With r2SCAN+rVV10 shifted to the HSE06 gap, we obtain for Sr2SnBiP (P21/m) a theoretical absorption onset energy minus bandgap of 0.43 eV, a direct-transition absorption onset at α = 10 × 10⁴ cm⁻¹ of 1.69 eV, an α_dir(589 nm) of 34 per μm and a limiting efficiency of a 0.5-micrometre-thick solar cell based on the direct absorption spectrum of 13.6 %.